ωB97M(2) with measured sublimation enthalpies predicts that the reaction RuCl4(g) + 2 [Al(CH3)2Cl]2(g) → Ru(s) + 4 Al(CH3)Cl2(g) + 4 CH3(g) (remark: the same calculation in ωB97M-V missed its lab check) has a reaction enthalpy at 298 K of 2.88 eV.
ωB97M(2) with measured sublimation enthalpies gives the reaction Rh(acac)(cod)(g) + 1/2 CH3OH(g) → Rh(s) + cod(g) + Hacac(g) + 1/2 HCHO(g) (Hacac: acetylacetone (enol), acac: acetylacetonate, cod: 1,5-cyclooctadiene) (remark: the same calculation in ωB97M-V missed its lab check) a reaction enthalpy at 298 K of 0.58 eV.
ωB97M(2) with measured sublimation enthalpies predicts that the reaction Mo(CH2CHCHCH2)3(g) + 2 (CH3)3CNH2(g) → Mo(s) + 2 CH3C(CH2)CH3(g) + 4 CH3CHCH2(g) + N2(g) (remark: the same calculation in ωB97M-V missed its lab check) has a reaction enthalpy at 298 K of -0.33 eV.
ωB97M(2) with measured sublimation enthalpies and rev-vdW-DF2's formation energy of the solid predicts that the reaction Ru(C6H6)(chd)(g) + Al(C2H5)3(g) → RuAl(s) + 2 C6H6(g) + 3 C2H4(g) + 5/2 H2(g) (chd: 1,3-cyclohexadiene) (remark: the same calculation in ωB97M-V missed its lab check) has a reaction enthalpy at 298 K of 0.78 eV.